formula	space group	case	theory	remark	result
NbNiPt	C2/c, #15	-	PBEsol+DMFT	-	maximum long-time d-shell magnetic moment in the paramagnetic phase 0.097 μ_B; maximum short-time (τ = 0) d-shell moment 1.728 μ_B; QP mass enhancement 1.247
Ti2CO	P-3m1, #164	-	PBEsol+DMFT	-	maximum long-time d-shell magnetic moment in the paramagnetic phase 0.298 μ_B; maximum short-time (τ = 0) d-shell moment 1.555 μ_B; QP mass enhancement 1.309
WRuAl2	Cmcm, #63	-	PBEsol+DMFT	-	maximum long-time d-shell magnetic moment in the paramagnetic phase 0.091 μ_B; maximum short-time (τ = 0) d-shell moment 1.466 μ_B; QP mass enhancement 1.063
BaPd4O8	R-3m, #166	-	PBEsol+DMFT	doubtful: differences from other cells or methods may come from unequal k-meshes, smearings or other settings	maximum long-time d-shell magnetic moment in the paramagnetic phase 1.429 μ_B; maximum short-time (τ = 0) d-shell moment 1.576 μ_B
Fe2Si	P-3m1	+1% biaxial strain in the (0001) plane, other dimensions held	PBEsol+DMFT	-	maximum long-time d-shell magnetic moment in the paramagnetic phase 2.316 μ_B; maximum short-time (τ = 0) d-shell moment 2.584 μ_B
SrNiZnGa	R3m, #160	constrained to the SrAgZnGa lattice	PBEsol+DMFT	-	maximum long-time d-shell magnetic moment in the paramagnetic phase 0.065 μ_B; maximum short-time (τ = 0) d-shell moment 0.925 μ_B; QP mass enhancement 1.163
manganese monogermanide	P6/mmm, #191	constrained to the MnSn lattice	PBEsol+DMFT	-	maximum long-time d-shell magnetic moment in the paramagnetic phase 2.989 μ_B; maximum short-time (τ = 0) d-shell moment 3.298 μ_B
Ti3In	I4/mmm	-	PBEsol+DMFT	-	maximum long-time d-shell magnetic moment in the paramagnetic phase 0.221 μ_B; maximum short-time (τ = 0) d-shell moment 1.684 μ_B; QP mass enhancement 1.259
W3Rh	Pm-3m	-	PBEsol+DMFT	-	maximum long-time d-shell magnetic moment in the paramagnetic phase 0.049 μ_B; maximum short-time (τ = 0) d-shell moment 1.272 μ_B; QP mass enhancement 1.026
copper iron diselenide	P-4m2, #115	constrained to the MnFeSe2 lattice	PBEsol+DMFT	-	maximum long-time d-shell magnetic moment in the paramagnetic phase 2.511 μ_B; maximum short-time (τ = 0) d-shell moment 2.770 μ_B
PtPd2Cu	P4/mmm	-	PBEsol+DMFT	-	maximum long-time d-shell magnetic moment in the paramagnetic phase 0.066 μ_B; maximum short-time (τ = 0) d-shell moment 0.726 μ_B; QP mass enhancement 1.070
WVGe2Si2	Amm2, #38	-	PBEsol+DMFT	-	maximum long-time d-shell magnetic moment in the paramagnetic phase 0.219 μ_B; maximum short-time (τ = 0) d-shell moment 1.840 μ_B; QP mass enhancement 1.175
iron monoboride	Cmcm, #63	sheared by +4.5% between the [100] and [001] axes	PBEsol+DMFT	-	maximum long-time d-shell magnetic moment in the paramagnetic phase 0.982 μ_B; maximum short-time (τ = 0) d-shell moment 1.925 μ_B; QP mass enhancement 2.735
ZrMoSe3Te	P3m1, #156	sheared by +4.5% between the [1-100] and [0001] axes	PBEsol+DMFT	-	maximum long-time d-shell magnetic moment in the paramagnetic phase 0.033 μ_B; maximum short-time (τ = 0) d-shell moment 1.802 μ_B; QP mass enhancement 1.023
MgCu2VTe4	I-42m, #121	constrained to the MgCu2SnTe4 lattice	PBEsol+DMFT	-	maximum long-time d-shell magnetic moment in the paramagnetic phase 1.787 μ_B; maximum short-time (τ = 0) d-shell moment 2.437 μ_B; QP mass enhancement 2.760
Nb6MoW3	Amm2, #38	-	PBEsol+DMFT	-	maximum long-time d-shell magnetic moment in the paramagnetic phase 0.090 μ_B; maximum short-time (τ = 0) d-shell moment 1.744 μ_B; QP mass enhancement 1.062
Zr5VC6	P-3m1, #164	-	PBEsol+DMFT	-	maximum long-time d-shell magnetic moment in the paramagnetic phase 0.212 μ_B; maximum short-time (τ = 0) d-shell moment 1.743 μ_B; QP mass enhancement 1.101
HfAl2Mn3	P4/mmm	+5.4% shear strain between [100] and [001]	PBEsol+DMFT	-	maximum long-time d-shell magnetic moment in the paramagnetic phase 2.820 μ_B; maximum short-time (τ = 0) d-shell moment 3.135 μ_B
Zr2CrIr	Cmmm	-	PBEsol+DMFT	-	maximum long-time d-shell magnetic moment in the paramagnetic phase 1.233 μ_B; maximum short-time (τ = 0) d-shell moment 2.343 μ_B; QP mass enhancement 1.883
Ta4VCN4	P3m1, #156	-	PBEsol+DMFT	-	maximum long-time d-shell magnetic moment in the paramagnetic phase 0.218 μ_B; maximum short-time (τ = 0) d-shell moment 1.725 μ_B; QP mass enhancement 1.136
V5Si	Cmmm, #65	at a pressure of 3 GPa	PBEsol+DMFT	-	maximum long-time d-shell magnetic moment in the paramagnetic phase 0.327 μ_B; maximum short-time (τ = 0) d-shell moment 1.892 μ_B; QP mass enhancement 1.292
Ti3Mo3N4	P4mm, #99	-	PBEsol+DMFT	-	maximum long-time d-shell magnetic moment in the paramagnetic phase 0.237 μ_B; maximum short-time (τ = 0) d-shell moment 1.788 μ_B; QP mass enhancement 1.165
Ni2AuSi	P4/mmm, #123	-	PBEsol+DMFT	-	maximum long-time d-shell magnetic moment in the paramagnetic phase 0.086 μ_B; maximum short-time (τ = 0) d-shell moment 0.983 μ_B; QP mass enhancement 1.334
Sc2NiZn	Cmmm, #65	-	PBEsol+DMFT	-	maximum long-time d-shell magnetic moment in the paramagnetic phase 0.065 μ_B; maximum short-time (τ = 0) d-shell moment 1.025 μ_B; QP mass enhancement 1.085
Mg2RuZn	Imm2	-	PBEsol+DMFT	-	maximum long-time d-shell magnetic moment in the paramagnetic phase 0.104 μ_B; maximum short-time (τ = 0) d-shell moment 1.286 μ_B; QP mass enhancement 1.124
D022-Mn3Ga	I4/mmm	+2% uniaxial strain along [001], other dimensions held	PBEsol+DMFT	-	maximum long-time d-shell magnetic moment in the paramagnetic phase 3.037 μ_B; maximum short-time (τ = 0) d-shell moment 3.340 μ_B
MoW3O6	R3, #146	-	PBEsol+DMFT	-	maximum long-time d-shell magnetic moment in the paramagnetic phase 0.020 μ_B; maximum short-time (τ = 0) d-shell moment 1.589 μ_B; QP mass enhancement 1.028
MnOsSi4	P4/mmm, #123	-	PBEsol+DMFT	-	maximum long-time d-shell magnetic moment in the paramagnetic phase 0.293 μ_B; maximum short-time (τ = 0) d-shell moment 1.789 μ_B; QP mass enhancement 1.260
Pd3TeSe5	P3m1, #156	-	PBEsol+DMFT	-	maximum long-time d-shell magnetic moment in the paramagnetic phase 0.052 μ_B; maximum short-time (τ = 0) d-shell moment 0.947 μ_B; QP mass enhancement 1.035
Mn2FeCoAl8	I4/mmm	-	PBEsol+DMFT	-	maximum long-time d-shell magnetic moment in the paramagnetic phase 0.985 μ_B; maximum short-time (τ = 0) d-shell moment 2.047 μ_B; QP mass enhancement 2.133
Co3RuPd4Si4	I-42m, #121	-	PBEsol+DMFT	-	maximum long-time d-shell magnetic moment in the paramagnetic phase 0.503 μ_B; maximum short-time (τ = 0) d-shell moment 1.458 μ_B; QP mass enhancement 1.533
rhombohedral LaCuO3	-	uniaxial strain ∥ [11-20]: +2.4%	PBEsol+DMFT	-	maximum long-time d-shell magnetic moment in the paramagnetic phase 0.113 μ_B; maximum short-time (τ = 0) d-shell moment 0.939 μ_B; QP mass enhancement 1.322